DFT results

| Crystal | Space group | System | Functional | EA [eV] |
|---|---|---|---|---|
| Ca5SrS6 | C2/m | (010) face, d_slab = 12.1 Å | HSE06 | 2.01 |